When ordered Mg₀.₅Zn₀.₅O in P4̄m2, no. 115 is calculated with HSE06@PBE, the calculated energy gap is 3.74 eV. Experiment gives Mg0.5Zn0.5O (alloy) a band gap of 4.5 eV (film).
We ran r²SCAN on IrRhAg₆ in P6̄m2, no. 187 and found that its ΔHf is 0.33 eV atom⁻¹.
When WMo₂ReS₈ in Pmm2, no. 25 (uniaxial strain ∥ [001]: +1.5%) is calculated with GFN1-xTB (tight binding), the calculated energy gap is 0.00 eV.
We ran r2SCAN+D3(BJ) on SnS₂ (stannic sulfide) in P6₃/mmc, no. 194 (remark: doubtful: it includes the strain energy of another functional's geometry) and found that its energy relative to the 1T phase is 318.3 meV atom⁻¹.
We ran GGA-PBEsol on PtCdAl₂ in P3̄m1, no. 164 and found that its mean atomic volume is 19.7 Å³ per atom.
We ran LDA on delta-gallia and found that its calculated minimum direct band gap is 2.464 eV. As measured, Ga2O3 (β, C2/m) has a smallest direct gap of 4.9 eV (ARPES).
We ran GGA-PBE on TaNbC2 in Pmm2 and found that its mean atomic volume is 11.6 Å³ per atom.
We ran PET-OMat-S (machine-learned potential) on NbW₃C₂N₂ in Pmm2, no. 25 (+2% (001) biaxial strain) and found that its mean atomic volume is 11.0 Å³ per atom.
We ran GGA-PBE on ordered Zr₀.₆Ti₀.₄N in C2/m, no. 12 (-4.5% (100) biaxial strain) and found that its first-shell Zr bond distance (max.) is 2.310 Å and its strain perpendicular to the (100) plane is 2.886 %.
We ran GGA-PBEsol on PbAl₂S₄ in Cccm, no. 66 (+2% (001) biaxial strain) and found that its orientationally averaged effective hole mass (harmonic average) is 0.817 m₀, its energy relative to the unstrained structure is 5.007 meV atom⁻¹ and its average of the two in-plane principal stresses (tension taken as positive) is 1.812 GPa.
When Hf₈C₃N₃ in C2/m, no. 12 (-2% (001) biaxial strain) is calculated with PET-OMAD-S (machine-learned potential), the energy relative to the unstrained structure is 14.75 meV atom⁻¹ and the average of the two in-plane principal stresses (tension taken as positive) is -9.123 GPa.
We ran PET-MAD-S 1.6 (machine-learned potential) on Y4Sc3InN8 in P2/m and found that its bulk elastic modulus is 165 GPa.